Simulation summary

Q: What does vdW-DF-C09 give for monoclinic HfTiTe₄ (space group P2/m, no. 10)?
A: The electronic density of states near the Fermi level (within about 0.4 eV) is 0.451 states/eV per atom.

Q: What does BLYP give for hexagonal V₄InGaC₂ (space group P6̄m2, no. 187) (1/1 superlattice)?
A: The electronic density of states near the Fermi level (within about 0.4 eV) is 0.647 states/eV per atom.

Q: What does DFT-LDA give for cubic ZrC?
A: The electronic density of states near the Fermi level (within about 0.4 eV) is 0.169 states/eV per atom.

Task: estimate the DFT-LDA result for tetragonal ZnCdS₂ (space group P4/nmm, no. 129) (2/2 superlattice).
Answer: electronic density of states near the Fermi level (within about 0.4 eV) 0.317 states/eV per atom

Q: What does GGA-PBEsol give for monoclinic CrTi₂HfN₄ (space group Cm, no. 8)?
A: The electronic density of states near the Fermi level (within about 0.4 eV) is 0.305 states/eV per atom, the spin polarization P close to the Fermi level is -25.38 % and the maximum atom-resolved spin moment is 1.155 Bohr magnetons.

Task: estimate the HSE result for MgAlB4 (space group P6/mmm) (1 + 1 superlattice).
Answer: electronic density of states near the Fermi level (within about 0.4 eV) 0.083 states/eV per atom

Task: estimate the r²SCAN result for Ca2HfTiSb4 (space group P21/m) (2 + 2 superlattice).
Answer: electronic density of states near the Fermi level (within about 0.4 eV) 0.319 states/eV per atom

Task: estimate the SCAN+rVV10 result for monoclinic InBi (space group P2₁/m, no. 11) (2/2 superlattice) (remark: doubtful).
Answer: electronic density of states near the Fermi level (within about 0.4 eV) 0.316 states/eV per atom

Task: estimate the DFT-LDA result for Pd2Te (space group P63/mmc).
Answer: electronic density of states near the Fermi level (within about 0.4 eV) 0.504 states/eV per atom

Task: estimate the optB86b-vdW result for orthorhombic HfZr₂AlN (space group Cmcm, no. 63).
Answer: electronic density of states near the Fermi level (within about 0.4 eV) 0.589 states/eV per atom

Task: estimate the rSCAN result for CdZn2BiSb (space group P3m1) (1 + 1 superlattice).
Answer: electronic density of states near the Fermi level (within about 0.4 eV) 0.280 states/eV per atom

Task: estimate the optB88-vdW result for orthorhombic Rh₄CuAl₃ (space group Pmmm, no. 47).
Answer: electronic density of states near the Fermi level (within about 0.4 eV) 0.402 states/eV per atom

Task: estimate the r²SCAN result for SrCaMgGa7 (space group Pmm2) (1 + 1 superlattice).
Answer: electronic density of states near the Fermi level (within about 0.4 eV) 0.215 states/eV per atom

Task: estimate the DFT-LDA result for cubic Rb₂InCuCl₆ (space group Fm3̄m, no. 225).
Answer: electronic density of states near the Fermi level (within about 0.4 eV) 0.242 states/eV per atom

Task: estimate the DFT-LDA result for L12 Ni₃Mn.
Answer: electronic density of states near the Fermi level (within about 0.4 eV) 1.217 states/eV per atom, spin polarization P close to the Fermi level 33.93 % and maximum atom-resolved spin moment 2.696 Bohr magnetons
As measured, it has an ordered moment of 3.18 μB (for Mn, ordered alloy, average Mn moment).

Q: What does LDA (VWN) give for Sc4Os3Ru3Co2 (space group R-3m) (1 + 1 superlattice)?
A: The electronic density of states near the Fermi level (within about 0.4 eV) is 1.062 states/eV per atom, the spin polarization P close to the Fermi level is -10.12 % and the maximum atom-resolved spin moment is 0.386 Bohr magnetons.

Q: What does DFT-LDA give for tetragonal Ti₄IrCu (space group P4/mmm, no. 123)?
A: The electronic density of states near the Fermi level (within about 0.4 eV) is 0.734 states/eV per atom.

Q: What does r²SCAN+rVV10 give for tetragonal LaRuGe (space group P4/nmm, no. 129)?
A: The electronic density of states near the Fermi level (within about 0.4 eV) is 0.667 states/eV per atom.

Task: estimate the TASK result for Mo2IrPt5 (space group Amm2).
Answer: electronic density of states near the Fermi level (within about 0.4 eV) 0.793 states/eV per atom

Task: estimate the GGA-PBEsol result for orthorhombic ZrTiGe₄ (space group Amm2, no. 38).
Answer: electronic density of states near the Fermi level (within about 0.4 eV) 0.350 states/eV per atom

Q: What does TM give for VMoMnGe (space group F-43m) (remark: not the ground state; doubtful)?
A: The electronic density of states near the Fermi level (within about 0.4 eV) is 0.646 states/eV per atom, the spin polarization P close to the Fermi level is -49.87 % and the maximum atom-resolved spin moment is 1.883 Bohr magnetons.

Task: estimate the BEEF-vdW result for HfZrSe2Te2 (space group P3m1) (1 + 1 superlattice).
Answer: electronic density of states near the Fermi level (within about 0.4 eV) 0.242 states/eV per atom

Task: estimate the mBEEF result for La2Pt2CuAuZn4 (space group P-4m2) (1 + 1 superlattice).
Answer: electronic density of states near the Fermi level (within about 0.4 eV) 0.533 states/eV per atom

Task: estimate the HSE result for BaAg2ZnSi (space group Imm2).
Answer: electronic density of states near the Fermi level (within about 0.4 eV) 0.284 states/eV per atom